{"compound": "clean W(110) surface", "system": "reaction [CH2O]* + Mo(NtBu)2(NMe2)2 → NMe2* + [CH2O]Mo(NtBu)2(NMe2)* (Mo(NtBu)2(NMe2)2 = bis(tert-butylimido)bis(dimethylamido)molybdenum) at a full inhibitor layer of trimethoxy(propyl)silane (bound by Si(nPr)(OMe)3 → SiC5H13O2* + CH2O* + ½ H2; 2.0 per nm²), less one molecule per cell,, 1.48 nm² supercell", "method": "r2SCAN+rVV10", "remark": "an unconfirmed saddle; the reference layer relaxed to a lower form", "Bader charge of the reacting W atom at the transition state [e]": 0.39, "Bader charge of the reacting O atom at the transition state [e]": -1.16, "Bader charge of the reacting Mo atom at the transition state [e]": 2.26, "Bader charge of the reacting N atom at the transition state [e]": -1.16}